Relaxed structures from a DFT study of these cases:
- C on O's site with added H near the interface of amorphous SiO2 on amorphous InGaZnO4
- C on O's site near the interface of amorphous SiO2 on amorphous InGaZnO4

They can include metastable forms and reference structures, such as a clean host or a free molecule. Learned potentials proposed many of the starting structures, and made any amorphous part.

A periodic cell (CGa20HIn20O149Si35Zn20, charge +7), relaxed in HSE06:
246
Lattice="11 0 0 0 11 0 0 0 26.3236" pbc="T T T"
Si 9.364 10.044 0.075
Zn 0.441 5.617 0.317
O 7.729 9.989 0.27
Zn 8.816 2.024 0.418
O 1.576 7.301 0.426
O 6.701 1.765 0.48
O 2.037 2.24 0.505
O 9.982 0.468 0.578
O 4.634 3.554 0.593
O 1.964 10.098 0.591
Ga 6.199 -0.001 0.659
In 5.355 5.632 0.843
O 9.503 5.955 0.79
O 6.364 7.563 1.142
O 10.002 8.92 1.09
In 0.962 0.712 1.391
In 8.448 7.505 1.452
Ga 0.834 8.578 1.58
Zn 2.952 3.457 1.764
O 1.112 4.574 1.929
O 9.156 3.095 2.01
Zn 5.241 8.683 2.433
O 5.988 10.532 2.45
O 3.289 8.418 2.641
Ga 10.764 3.541 2.721
O 4.558 5.389 2.699
O 0.76 10.093 2.918
O 0.353 7.449 3.023
O 0.58 1.903 3.08
Zn 7.84 2.413 3.113
O 3.138 0.423 3.315
O 8.189 8.263 3.363
Zn 1.118 5.766 3.494
O 3.344 3.177 3.647
Ga 2.487 9.735 3.597
Zn 7.575 10.059 3.608
Zn 3.881 6.874 3.729
O 6.108 2.479 3.781
O 8.544 0.736 3.944
Ga 5.254 4.132 3.876
In 5.07 0.73 4.038
O 7.028 5.04 4.11
In 10.61 0.46 4.311
O 10.613 4.491 4.342
O 5.37 7.962 4.422
Ga 2.498 1.813 4.51
In 10.003 8.041 4.462
Zn 7.007 6.984 4.653
O 2.474 6.154 4.898
O 6.366 10.524 5.203
O 2.527 9.266 5.405
O 9.945 9.883 5.438
In 8.54 4.696 5.467
O 1.142 1.114 5.582
O 4.805 4.545 5.631
O 8.766 6.796 5.637
O 3.851 1.141 5.777
O 8.972 2.525 5.921
In 7.742 0.818 6.05
Zn 0.324 4.105 6.087
O 0.246 7.528 6.149
Ga 2.037 7.622 6.052
Zn 5.262 9.06 6.099
Ga 3.281 5.176 6.433
H 9.213 2.677 6.846
O 2.001 3.895 6.84
In 2.243 10.832 6.896
Ga 5.685 3.671 6.993
O 6.154 1.891 7.135
O 9.886 4.843 7.154
O 6.455 7.939 7.204
Zn 10.511 9.418 7.217
O 7.221 4.588 7.281
Ga 10.04 6.682 7.307
O 3.019 6.783 7.359
Ga 4.65 0.925 7.6
O 4.378 10.09 7.597
O 8.355 10.665 7.657
O 4.255 4.157 8.085
Ga 7.711 8.961 8.052
O 9.336 8.146 8.188
O 1.172 9.576 8.157
O 2.885 1.342 8.267
Ga 2.627 3.135 8.407
O 9.268 2.606 8.693
O 0.417 6.371 8.727
O 0.005 1.306 8.77
Ga 8.007 4.037 8.815
Zn 5.827 7.175 8.805
C 10.562 2.462 8.863
O 0.333 3.454 9.096
Zn 9.189 0.413 9.213
In 2.262 7.067 9.378
O 4.979 0.792 9.657
O 4.2 7.824 9.66
O 6.859 9.056 9.737
O 6.587 3.323 9.754
Ga 10.661 5.123 9.773
In 4.713 9.749 9.84
Zn 4.868 4.385 9.971
O 8.826 5.201 9.958
Zn 0.954 9.705 10.118
O 3.064 3.167 10.237
Ga 6.441 1.579 10.346
O 6.111 6.139 10.472
O 3.397 5.694 10.591
O 7.904 0.593 10.663
O 10.234 10.48 10.701
In 2.901 1.245 10.905
O 2.822 10.224 10.862
O 1.386 8.053 11.112
Ga 7.775 5.991 11.338
In 8.296 9.517 11.264
O 0.475 5.151 11.384
Ga 4.611 6.869 11.447
Zn 2.331 4.397 11.554
O 9.674 2.674 11.655
O 8.781 7.443 11.78
Ga 10.436 0.996 11.905
O 1.152 1.647 12.008
O 6.01 2.122 12.07
O 4.771 8.605 12.159
In 0.228 6.978 12.518
In 7.894 2.937 12.559
O 7.277 4.864 12.703
Zn 10.909 3.896 12.848
O 3.623 1.296 12.899
In 2.726 9.084 12.873
O 4.388 5.849 13.086
O 7.565 9.534 13.188
O 9.832 0.054 13.373
Si 5.149 1.554 13.395
O 2.179 4.409 13.454
O 2.126 7.092 13.571
O 10.156 5.574 13.684
O 10.435 8.496 13.685
Ga 5.727 9.178 13.748
O 5.835 0.158 13.8
Zn 8.525 7.896 13.788
O 1.329 10.372 13.819
Si 2.956 5.745 13.975
In 1.806 1.601 14.076
In 5.703 4.675 14.239
Si 10.781 9.989 14.183
Zn 7.777 0.174 14.333
O 10.898 2.614 14.281
O 8.268 2.068 14.374
O 5.278 2.744 14.42
O 6.567 7.638 14.525
O 4.024 9.24 14.623
Si 9.577 2.594 15.233
Si 9.82 5.548 15.282
O 3.563 5.578 15.467
O 8.726 6.766 15.524
O 9.202 4.107 15.642
O 10.326 10.11 15.727
Si 7.08 6.799 15.847
O 2.298 1.954 15.939
O 6.573 5.305 15.863
O 0.157 5.801 16.107
Si 4.033 9.656 16.23
O 9.813 1.589 16.444
O 5.414 10.492 16.359
O 7.912 10.833 16.466
O 2.738 10.493 16.644
Si 9.53 0.036 16.792
O 4.436 3.685 17.017
Si 3.642 5.074 17.056
Si 2.486 1.01 17.222
O 6.693 7.543 17.196
O 4.192 8.38 17.17
Si 6.505 0.152 17.335
O 6.283 1.742 17.416
O 2.13 4.945 17.593
Si 0.634 5.561 17.639
Si 4.969 2.52 17.996
O 4.537 6.047 17.983
Si 5.262 7.483 17.988
O 3.779 1.43 18.107
O 1.198 1.031 18.177
O 0.659 7.027 18.301
O 9.928 10.737 18.296
O 10.585 4.585 18.395
O 6.524 10.476 18.784
Si 10.913 0.778 19.106
O 10.011 2.11 19.288
O 5.386 3.134 19.429
O 5.697 8.041 19.438
Si 10.304 3.64 19.685
O 2.667 8.114 19.673
Si 1.2 7.428 19.757
Si 5.904 9.569 19.974
O 3.136 4.103 20.342
O 4.407 9.976 20.437
O 0.36 0.137 20.5
O 0.209 8.487 20.461
O 0.643 3.559 20.564
O 9.086 4.236 20.616
O 1.329 6.082 20.636
Si 4.694 3.891 20.66
O 5.302 5.379 20.908
Si 3.366 8.847 20.942
Si 1.765 4.587 21.017
O 6.822 9.69 21.285
Si 0.657 9.789 21.32
O 2.208 9.62 21.758
O 4.049 7.67 21.853
O 4.865 3.034 22.03
Si 4.994 6.395 22.114
Si 8.766 3.995 22.172
O 7.443 3.136 22.449
O 1.908 4.542 22.623
O 6.428 6.959 22.598
O 6.091 0.848 22.7
O 10.829 9.843 22.686
Si 6.779 10.396 22.745
O 10.079 3.334 22.84
Si 6.065 2.426 22.906
O 8.887 8.045 22.945
O 8.538 5.391 23.099
O 8.335 10.635 23.15
O 4.335 5.502 23.34
Si 7.853 6.881 23.289
Si 9.453 9.511 23.38
Si 2.915 4.863 23.803
O 6.051 9.512 23.873
Si 10.522 3.237 24.376
O 5.797 2.725 24.506
O 0.695 2.144 24.604
O 2.998 3.469 24.673
O 2.262 6.055 24.724
O 7.562 6.901 24.927
O 2.893 8.828 24.926
O 2.909 0.668 24.985
O 10.826 4.695 25.049
O 9.794 9.526 24.968
O 9.088 2.935 25.145
Si 2.211 2.15 25.189
In 8.675 5.058 25.444
In 5.934 8.283 25.395
Si 2.734 7.336 25.569
Si 3.118 10.235 25.734
O 4.291 7.016 26.015
Si 5.93 3.058 26.058
O 6.855 4.413 26.303
O 4.695 10.13 26.304

A periodic cell (CGa20HIn20O149Si35Zn20, charge +5), relaxed in HSE06:
246
Lattice="11 0 0 0 11 0 0 0 26.3236" pbc="T T T"
O 6.867 4.496 0.031
O 7.519 9.909 0.167
Si 9.183 10.117 0.159
O 6.633 1.851 0.43
Zn 0.4 5.725 0.432
O 1.51 7.427 0.405
O 4.602 3.738 0.462
Zn 8.782 2.133 0.608
O 2.145 2.348 0.594
O 1.985 10.25 0.644
Ga 6.172 0.113 0.713
In 5.341 5.765 0.791
O 9.547 0.455 0.932
O 9.461 6.017 0.935
O 9.881 8.919 1.062
O 6.347 7.61 1.263
Ga 0.728 8.751 1.508
In 8.4 7.526 1.716
Zn 3.077 3.752 1.76
In 2.009 0.878 2.006
O 1.151 4.608 1.987
O 9.2 3.07 2.277
Zn 5.17 8.864 2.487
O 6.012 10.67 2.494
O 4.472 5.31 2.637
O 3.297 8.231 2.61
Ga 10.85 3.527 2.821
O 0.858 10.116 2.928
O 0.315 7.555 2.999
O 3.236 2.54 3.288
O 6.041 2.662 3.322
O 3.332 10.952 3.312
O 0.688 1.914 3.466
Zn 7.908 2.459 3.517
Zn 1.092 5.888 3.502
O 8.227 8.521 3.529
Ga 5.647 4.392 3.737
Ga 2.474 9.416 3.701
Zn 4.005 6.838 3.775
Zn 7.433 10.264 3.83
O 7.132 5.47 3.934
In 4.898 1.076 4.001
In 10.533 0.266 4.09
O 8.594 0.825 4.366
O 10.672 4.581 4.354
O 5.344 8.134 4.453
In 10.044 8.019 4.575
Ga 2.263 2.221 4.819
O 2.539 6.123 4.82
Zn 6.998 7.275 4.887
In 8.769 4.883 5.205
O 6.226 10.919 5.284
H 0.97 4.159 5.366
O 4.793 4.444 5.431
O 2.466 9.075 5.508
O 10.357 9.803 5.489
O 7.561 3.182 5.585
O 8.712 6.886 5.718
O 3.62 1.336 5.761
O 1.748 3.728 5.818
O 1.006 0.957 5.948
O 0.216 7.162 6.143
Ga 1.985 7.403 6.11
Zn 5.28 9.314 6.078
Ga 3.198 4.917 6.333
In 7.649 1.142 6.405
Ga 5.996 3.71 6.599
C 0.141 1.365 6.841
O 6.419 8.076 7.141
In 2.253 10.461 7.115
O 5.91 2.024 7.341
Zn 10.354 3.125 7.345
O 9.426 4.825 7.277
O 2.962 6.493 7.341
Zn 10.435 9.478 7.392
Ga 10.052 6.591 7.49
Ga 4.367 1.127 7.563
O 4.325 10.231 7.559
O 8.365 10.639 7.647
O 10.921 0.557 7.773
O 3.667 3.875 7.848
O 6.522 4.987 7.809
O 8.626 2.405 8.126
Ga 7.682 8.977 8.097
O 9.313 8.127 8.238
O 2.643 1.215 8.347
O 1.283 9.057 8.268
Zn 5.804 6.798 8.49
Ga 2.291 2.998 8.716
Ga 7.869 4.013 8.729
O 0.346 6.222 8.831
O 0.538 3.382 8.916
Zn 9.127 0.799 9.136
In 2.241 7.038 9.309
O 4.279 7.737 9.455
Zn 4.774 4.231 9.6
O 4.895 0.703 9.769
Ga 10.757 4.791 9.826
O 6.937 9.236 9.778
In 4.797 9.632 9.839
O 6.505 3.335 9.883
O 8.895 4.936 9.993
Zn 0.977 9.637 10.156
Ga 6.346 1.575 10.351
O 3.203 3.041 10.36
O 6.29 6.279 10.433
O 3.512 5.621 10.45
O 10.302 10.636 10.47
O 7.945 0.791 10.74
O 2.84 10.106 10.874
In 3.068 1.117 11.027
O 1.401 7.984 11.109
In 8.434 9.621 11.191
Ga 7.899 5.945 11.254
Ga 4.737 6.785 11.313
O 0.618 5.061 11.399
O 9.881 2.699 11.568
Zn 2.51 4.389 11.57
O 8.945 7.4 11.717
Ga 10.571 1.014 11.805
O 1.287 1.564 12.04
O 6.002 2.071 12.135
O 4.793 8.533 12.077
In 8 2.827 12.271
In 0.198 6.914 12.434
O 7.419 4.769 12.622
In 2.739 8.969 12.826
Zn 0.085 3.864 12.889
O 3.686 1.141 13.035
O 4.444 5.786 13.036
O 7.611 9.496 13.064
O 9.897 10.938 13.163
Si 5.212 1.488 13.474
O 2.273 4.337 13.466
O 2.152 7.014 13.516
O 10.224 5.515 13.667
Zn 8.55 7.86 13.689
O 10.476 8.419 13.709
Ga 5.751 9.145 13.652
O 5.915 0.084 13.838
O 1.364 10.295 13.826
In 5.847 4.547 14.046
Si 3.021 5.706 13.952
In 1.851 1.497 14.114
Si 10.802 9.938 14.111
Zn 7.857 0.126 14.21
O 8.334 2.013 14.184
O 10.94 2.536 14.266
O 5.293 2.683 14.503
O 6.606 7.656 14.453
O 4.048 9.206 14.571
Si 9.566 2.558 15.132
Si 9.81 5.5 15.236
O 8.705 6.707 15.448
O 3.531 5.627 15.476
O 9.164 4.06 15.55
O 10.264 10.171 15.62
O 6.487 5.3 15.74
Si 7.058 6.766 15.756
O 2.239 1.926 15.987
O 0.103 5.738 16.13
Si 4.03 9.631 16.174
O 5.368 10.516 16.344
O 9.742 1.612 16.407
O 7.877 10.831 16.427
O 2.729 10.459 16.612
Si 9.487 0.056 16.734
O 4.375 3.674 17.013
Si 3.63 5.089 17.031
O 6.698 7.495 17.127
O 4.204 8.359 17.119
Si 2.48 0.961 17.239
Si 6.477 0.17 17.291
O 6.265 1.761 17.391
O 2.124 4.984 17.608
Si 0.61 5.543 17.652
Si 5.278 7.466 17.937
Si 4.941 2.521 17.977
O 4.549 6.035 17.971
O 3.78 1.397 18.107
O 1.214 0.952 18.228
O 9.91 10.734 18.23
O 0.58 7.023 18.294
O 10.606 4.549 18.448
O 6.5 10.497 18.744
Si 10.884 0.736 19.099
O 10.016 2.089 19.299
O 5.362 3.147 19.406
O 5.714 8.053 19.377
Si 10.321 3.608 19.737
Si 1.141 7.405 19.749
O 2.606 8.093 19.651
Si 5.87 9.584 19.921
O 3.116 4.093 20.353
O 4.354 9.96 20.354
O 0.257 0.075 20.505
O 0.16 8.439 20.502
O 0.648 3.504 20.637
Si 4.683 3.905 20.644
O 1.275 6.039 20.591
O 9.127 4.226 20.679
O 5.274 5.398 20.889
Si 3.328 8.838 20.9
Si 1.753 4.578 21.038
O 6.761 9.747 21.241
Si 0.608 9.752 21.346
O 2.177 9.614 21.725
O 4.037 7.68 21.81
O 4.877 3.052 22.006
Si 4.995 6.418 22.102
Si 8.778 4.035 22.24
O 7.46 3.153 22.449
O 6.446 6.977 22.528
O 1.907 4.638 22.639
O 6.067 0.883 22.743
O 10.828 9.817 22.741
Si 6.75 10.423 22.718
Si 6.07 2.469 22.909
O 10.064 3.39 22.974
O 8.526 5.444 23.129
O 8.868 8.1 23.077
O 8.319 10.681 23.056
O 4.343 5.539 23.341
Si 7.815 6.924 23.326
Si 9.427 9.593 23.441
Si 2.912 4.934 23.831
O 6.051 9.481 23.808
O 5.802 2.86 24.476
Si 10.492 3.332 24.522
O 2.947 3.537 24.683
O 2.295 6.145 24.748
O 0.655 2.244 24.759
O 7.475 6.922 24.948
O 2.817 8.944 24.927
O 2.892 0.767 24.993
O 9.726 9.792 25.021
O 10.806 4.823 25.135
Si 2.189 2.228 25.28
O 9.082 3.049 25.322
In 8.665 5.181 25.541
In 6.022 8.47 25.509
Si 2.716 7.453 25.584
Si 3.084 10.333 25.743
Si 5.928 3.166 26.036
O 4.283 7.193 26.032
O 4.664 10.242 26.316

A periodic cell (CGa20HIn20O149Si35Zn20, charge +5), relaxed in HSE06:
246
Lattice="11 0 0 0 11 0 0 0 26.3236" pbc="T T T"
O 6.859 4.508 0.035
O 4.665 10.247 0.022
Si 9.189 10.149 0.145
O 7.529 9.91 0.158
O 6.638 1.859 0.427
Zn 0.377 5.767 0.416
O 1.512 7.439 0.407
O 4.605 3.735 0.481
Zn 8.762 2.171 0.625
O 2.152 2.358 0.636
Ga 6.19 0.118 0.723
O 1.977 10.264 0.666
In 5.335 5.769 0.821
O 9.535 0.493 0.91
O 9.45 6.056 0.918
O 9.897 8.964 1.06
O 6.336 7.62 1.263
Ga 0.742 8.8 1.494
In 8.396 7.579 1.685
Zn 3.114 3.72 1.805
O 1.133 4.623 2.002
In 2.027 0.892 2.071
O 9.167 3.143 2.285
Zn 5.129 8.916 2.479
O 6.064 10.669 2.498
O 3.287 8.174 2.624
O 4.452 5.287 2.659
Ga 10.848 3.514 2.799
O 0.317 7.568 2.963
O 0.887 10.131 2.961
O 3.434 10.872 3.232
O 3.198 2.492 3.346
O 6.016 2.641 3.305
Zn 1.317 6.008 3.335
O 0.64 1.927 3.439
Zn 7.889 2.46 3.517
O 8.245 8.523 3.523
Ga 2.497 9.4 3.703
Ga 5.622 4.358 3.779
Zn 4.086 6.839 3.824
Zn 7.457 10.272 3.849
In 4.895 1.055 4.04
O 7.079 5.474 3.963
In 10.543 0.276 4.119
O 8.602 0.851 4.38
O 10.566 4.527 4.407
O 5.361 8.177 4.452
In 10.06 7.989 4.562
O 2.556 6.157 4.798
Ga 2.287 2.308 4.949
Zn 7.015 7.315 4.858
H 0.287 4.32 5.061
In 8.605 4.878 5.329
O 6.243 10.916 5.304
O 4.731 4.4 5.438
O 2.475 9.069 5.507
O 10.336 9.781 5.478
O 7.447 3.169 5.605
O 8.706 6.891 5.715
O 3.623 1.27 5.804
O 1.004 0.944 5.93
O 1.696 3.735 5.903
O 0.22 7.149 6.138
Ga 1.99 7.399 6.115
Zn 5.301 9.315 6.102
Ga 3.107 4.87 6.326
In 7.656 1.16 6.423
Ga 5.849 3.68 6.697
C 0.151 1.358 6.838
In 2.266 10.466 7.097
O 6.432 8.068 7.152
Zn 10.457 3.155 7.33
O 9.461 4.826 7.289
O 2.938 6.457 7.341
O 5.915 1.983 7.409
Zn 10.439 9.478 7.381
Ga 10.08 6.598 7.507
Ga 4.394 1.061 7.639
O 4.326 10.18 7.593
O 8.366 10.638 7.655
O 10.925 0.545 7.761
O 6.567 4.985 7.778
O 3.777 3.88 7.865
O 8.675 2.409 8.1
Ga 7.692 8.975 8.106
O 9.325 8.128 8.242
O 1.292 9.055 8.249
O 2.651 1.206 8.371
Zn 5.815 6.773 8.482
Ga 2.352 3.01 8.687
Ga 7.899 4 8.709
O 0.598 3.395 8.924
O 0.352 6.226 8.854
Zn 9.147 0.803 9.125
In 2.255 7.025 9.311
O 4.293 7.708 9.454
Zn 4.806 4.24 9.668
O 4.909 0.678 9.761
Ga 10.773 4.779 9.834
O 6.951 9.221 9.793
O 6.54 3.328 9.88
In 4.81 9.599 9.866
O 8.909 4.928 9.987
Zn 0.987 9.625 10.137
Ga 6.358 1.565 10.33
O 3.233 3.036 10.359
O 6.284 6.239 10.435
O 3.505 5.613 10.475
O 10.316 10.634 10.457
O 7.959 0.791 10.73
O 2.85 10.095 10.872
In 3.063 1.108 11.007
O 1.407 7.982 11.107
Ga 7.907 5.929 11.248
In 8.453 9.622 11.195
Ga 4.74 6.769 11.324
O 0.623 5.053 11.41
O 9.89 2.697 11.557
Zn 2.505 4.361 11.575
O 8.947 7.388 11.716
Ga 10.582 1.013 11.79
O 1.294 1.568 12.03
O 6.003 2.058 12.116
O 4.801 8.524 12.072
In 8.004 2.811 12.25
In 0.204 6.909 12.43
O 7.432 4.754 12.62
In 2.739 8.963 12.822
Zn 0.079 3.861 12.893
O 3.688 1.132 13.018
O 4.457 5.777 13.046
O 7.617 9.489 13.064
O 9.9 10.928 13.138
Si 5.213 1.479 13.456
O 2.283 4.324 13.474
O 2.161 7.004 13.509
Ga 5.755 9.138 13.649
O 10.229 5.516 13.67
Zn 8.555 7.849 13.685
O 10.48 8.415 13.703
O 5.915 0.075 13.825
O 1.365 10.295 13.818
In 5.864 4.535 14.046
Si 3.029 5.696 13.953
In 1.86 1.5 14.102
Si 10.803 9.937 14.097
Zn 7.854 0.119 14.208
O 8.335 2.003 14.171
O 10.94 2.526 14.262
O 5.297 2.671 14.488
O 6.607 7.65 14.452
O 4.049 9.199 14.566
Si 9.563 2.552 15.124
Si 9.81 5.494 15.236
O 8.705 6.703 15.449
O 9.159 4.054 15.539
O 3.527 5.629 15.481
O 10.256 10.177 15.602
O 6.488 5.296 15.742
Si 7.058 6.762 15.756
O 2.249 1.926 15.975
O 0.1 5.726 16.136
Si 4.03 9.628 16.168
O 5.366 10.516 16.337
O 9.734 1.612 16.404
O 7.873 10.827 16.424
O 2.729 10.457 16.604
Si 9.483 0.054 16.726
O 4.378 3.673 17.011
Si 3.629 5.086 17.032
O 6.696 7.492 17.126
O 4.204 8.359 17.119
Si 2.482 0.961 17.228
Si 6.474 0.167 17.287
O 6.265 1.759 17.39
O 2.124 4.974 17.612
Si 0.609 5.531 17.657
Si 5.276 7.464 17.936
Si 4.941 2.518 17.975
O 4.546 6.034 17.973
O 3.78 1.395 18.102
O 1.211 0.957 18.211
O 9.913 10.728 18.219
O 0.576 7.01 18.302
O 10.607 4.537 18.453
O 6.494 10.495 18.741
Si 10.886 0.73 19.087
O 10.015 2.079 19.3
O 5.359 3.143 19.406
O 5.713 8.052 19.377
Si 10.321 3.596 19.743
O 2.601 8.081 19.655
Si 1.137 7.392 19.756
Si 5.862 9.584 19.92
O 4.344 9.956 20.348
O 3.113 4.087 20.354
O 0.27 0.065 20.488
O 0.155 8.429 20.506
O 0.647 3.492 20.644
Si 4.68 3.903 20.643
O 1.27 6.03 20.603
O 9.127 4.214 20.686
O 5.27 5.396 20.887
Si 3.324 8.832 20.9
Si 1.751 4.567 21.045
O 6.747 9.753 21.244
Si 0.607 9.747 21.339
O 2.173 9.605 21.728
O 4.037 7.679 21.812
O 4.879 3.054 22.007
Si 4.993 6.416 22.102
Si 8.781 4.032 22.249
O 7.462 3.151 22.463
O 6.446 6.977 22.521
O 1.912 4.621 22.646
O 10.819 9.83 22.728
Si 6.737 10.425 22.722
O 6.057 0.886 22.755
Si 6.067 2.473 22.917
O 10.068 3.392 22.986
O 8.527 5.448 23.128
O 8.867 8.105 23.074
O 8.306 10.683 23.058
O 4.342 5.539 23.343
Si 7.814 6.929 23.32
Si 9.422 9.601 23.435
Si 2.909 4.942 23.838
O 6.037 9.482 23.811
O 5.793 2.871 24.481
Si 10.493 3.345 24.536
O 2.939 3.56 24.717
O 2.286 6.171 24.729
O 0.656 2.261 24.798
O 7.47 6.931 24.941
O 2.822 8.963 24.947
O 2.896 0.788 25.029
O 9.734 9.806 25.011
O 10.803 4.841 25.136
Si 2.19 2.247 25.32
O 9.078 3.071 25.33
In 8.652 5.195 25.539
In 6.011 8.469 25.512
Si 2.716 7.463 25.583
Si 3.086 10.348 25.77
Si 5.926 3.174 26.041
O 4.279 7.185 26.035

A periodic cell (CGa20HIn20O149Si35Zn20, charge +4, net moment 1 μB), relaxed in HSE06:
246
Lattice="11 0 0 0 11 0 0 0 26.3236" pbc="T T T"
O 6.778 4.547 0.058
O 7.422 9.938 0.097
Si 9.095 10.024 0.104
Zn 8.775 2.071 0.394
O 6.576 1.879 0.475
O 4.535 3.734 0.546
Zn 0.338 5.724 0.484
O 1.412 7.462 0.481
O 2.135 2.411 0.617
O 1.881 10.284 0.615
Ga 6.075 0.128 0.672
O 9.558 0.425 0.67
In 5.239 5.779 0.861
O 9.395 6.026 0.941
O 9.703 8.91 1.162
O 6.312 7.603 1.284
Ga 0.518 8.643 1.659
In 1.684 0.863 1.902
Zn 2.975 3.743 1.918
In 8.333 7.416 1.897
O 9.031 3.218 1.958
O 1.049 4.654 2.047
Zn 5.159 8.847 2.523
O 5.929 10.694 2.451
O 3.254 8.301 2.618
Ga 10.651 3.56 2.704
O 4.435 5.321 2.72
O 0.723 9.998 3.021
O 0.328 1.879 3.058
Zn 7.822 2.413 3.098
O 0.013 7.421 3.062
O 3.18 0.117 3.168
O 6.03 2.721 3.518
O 3.169 2.725 3.575
O 8.089 8.523 3.633
Zn 0.867 5.79 3.719
Ga 2.459 9.543 3.665
Zn 3.876 6.87 3.774
Zn 7.371 10.311 3.755
Ga 5.636 4.477 3.875
In 4.736 1.153 3.968
O 7.133 5.566 3.96
O 8.483 0.947 4.222
In 10.558 0.418 4.298
O 10.419 4.481 4.316
O 5.25 8.126 4.475
In 9.931 8.182 4.662
O 2.42 6.217 4.869
Ga 2.299 2.305 5.118
Zn 6.92 7.335 5.057
O 6.062 10.909 5.165
In 8.645 4.883 5.297
O 4.841 4.666 5.54
O 2.491 9.215 5.483
O 1.079 1.002 5.601
O 9.91 9.993 5.62
O 3.712 1.327 5.949
O 8.705 6.904 5.853
O 7.45 3.318 5.988
In 7.387 1.216 6.108
O 1.83 3.783 6.116
Ga 1.968 7.579 6.127
Zn 5.09 9.33 6.067
O 0.188 7.431 6.18
Ga 3.171 5.06 6.343
H 9.69 1.85 6.407
Ga 5.749 3.846 6.965
In 2.173 10.822 6.953
Zn 0.185 3.77 7.062
O 6.375 8.132 7.083
O 9.609 4.937 7.363
O 2.885 6.638 7.381
C 9.947 1.91 7.478
Ga 9.963 6.871 7.473
Zn 10.459 9.814 7.465
O 5.915 2.043 7.551
O 4.206 10.169 7.624
O 7.592 0.029 7.843
Ga 4.42 1.015 7.782
O 3.986 4.135 7.844
O 6.716 5.132 7.895
O 10.562 0.881 8.017
Ga 7.538 9.159 8.061
O 9.238 8.473 8.193
O 1.227 9.499 8.233
O 9.02 2.431 8.303
O 2.733 1.413 8.535
Zn 5.781 6.753 8.454
Ga 8.167 4.17 8.573
Ga 2.696 3.254 8.788
O 0.951 3.798 8.901
O 0.28 6.6 8.868
Ga 6.866 1.207 9.239
In 2.303 7.09 9.386
O 4.409 7.642 9.499
O 5.129 0.668 9.697
Ga 10.877 5.059 9.739
Zn 9.75 1.145 9.839
O 7.059 3.046 9.789
O 6.92 9.053 9.804
In 4.83 9.592 9.879
O 9.03 5.004 9.994
Zn 1.106 9.749 10.176
O 3.549 3.188 10.483
O 7.971 0.617 10.64
Zn 5.423 3.852 10.567
O 6.161 5.781 10.662
O 3.211 5.834 10.761
O 2.992 10.187 10.896
O 10.488 10.589 10.868
In 3.251 1.203 11.022
In 8.492 9.511 11.129
O 1.46 8.093 11.169
Ga 7.934 5.828 11.303
O 9.889 2.384 11.441
O 0.548 5.073 11.438
Ga 4.705 6.7 11.405
Zn 2.398 4.342 11.616
O 8.848 7.363 11.708
In 7.856 2.467 11.87
O 1.456 1.783 12.028
O 5.787 2.425 12.127
O 4.856 8.475 12.078
Ga 10.853 0.959 12.278
In 0.397 6.917 12.546
Zn 10.536 3.905 12.616
O 7.722 4.5 12.58
In 2.82 9.007 12.827
O 7.689 9.495 13.034
O 3.684 1.197 13.105
O 4.646 5.67 13.14
Si 5.221 1.573 13.448
O 2.335 6.946 13.508
O 9.945 10.965 13.523
O 6.003 0.165 13.579
O 2.466 4.268 13.557
Ga 5.845 9.169 13.585
O 10.238 5.552 13.672
Zn 8.582 7.831 13.675
O 1.38 10.188 13.747
O 10.483 8.355 13.752
O 8.292 2.053 14.014
O 10.89 2.582 14.01
In 6.163 4.336 14.011
Si 3.222 5.666 14.006
In 2.093 2.22 14.098
Zn 7.908 0.133 14.166
Si 10.897 9.835 14.257
O 6.683 7.692 14.465
O 4.164 9.255 14.53
O 5.299 2.623 14.638
Si 9.55 2.52 14.962
Si 9.832 5.466 15.243
O 9.203 4.002 15.504
O 8.728 6.655 15.495
O 3.533 5.687 15.569
O 6.485 5.299 15.696
Si 7.079 6.755 15.749
O 10.418 9.963 15.806
O 2.099 2.05 16.05
O 0.14 5.692 16.122
Si 4.116 9.731 16.112
O 9.845 1.519 16.178
O 5.447 10.64 16.238
O 7.938 10.855 16.394
O 2.796 10.557 16.496
Si 9.565 0.013 16.698
O 4.417 3.742 17.092
Si 3.645 5.142 17.101
O 6.718 7.467 17.132
O 4.296 8.497 17.113
Si 2.478 1.008 17.2
Si 6.539 0.226 17.255
O 6.321 1.814 17.426
O 2.135 4.998 17.674
Si 0.623 5.567 17.658
Si 5.305 7.537 17.939
O 3.802 1.422 18.047
Si 4.97 2.541 18
O 4.52 6.139 18.021
O 1.257 0.89 18.246
O 9.883 10.812 18.24
O 0.591 7.068 18.257
O 10.578 4.624 18.46
O 6.5 10.521 18.694
Si 10.9 0.767 19.096
O 10.066 2.144 19.243
O 5.746 8.111 19.383
O 5.342 3.109 19.468
O 2.597 8.199 19.595
Si 10.292 3.659 19.728
Si 1.159 7.462 19.707
Si 5.882 9.647 19.912
O 4.363 10.018 20.347
O 3.071 4.018 20.414
O 0.21 0.114 20.525
O 1.356 6.096 20.536
O 0.16 8.469 20.478
O 9.048 4.206 20.646
O 0.592 3.595 20.661
Si 4.644 3.874 20.692
O 5.184 5.39 20.893
Si 3.314 8.906 20.87
Si 1.734 4.628 21.053
O 6.769 9.847 21.23
Si 0.58 9.78 21.344
O 2.158 9.672 21.702
O 3.99 7.716 21.76
O 4.868 3.049 22.064
Si 4.928 6.447 22.081
Si 8.739 4.029 22.221
O 7.454 3.102 22.469
O 6.394 6.984 22.457
O 1.85 4.743 22.655
O 10.789 9.799 22.737
Si 6.727 10.416 22.755
O 6.047 0.876 22.854
O 10.078 3.454 22.921
O 8.821 8.054 22.937
Si 6.056 2.467 22.973
O 8.449 5.431 23.079
O 8.293 10.638 23.142
Si 7.753 6.91 23.266
O 4.277 5.617 23.352
Si 9.389 9.501 23.426
O 6.002 9.411 23.768
Si 2.852 5.013 23.861
O 5.771 2.895 24.525
Si 10.454 3.419 24.484
O 2.912 3.602 24.685
O 0.612 2.338 24.788
O 2.231 6.196 24.807
O 7.421 6.931 24.885
O 2.815 0.825 24.992
O 2.728 8.97 24.951
O 9.651 9.492 25.023
O 10.736 4.893 25.138
O 8.997 3.121 25.192
Si 2.153 2.301 25.306
In 5.971 8.462 25.519
In 8.581 5.217 25.563
Si 2.627 7.506 25.661
Si 2.994 10.381 25.745
Si 5.859 3.202 26.093
O 4.199 7.234 26.106
O 4.59 10.274 26.259
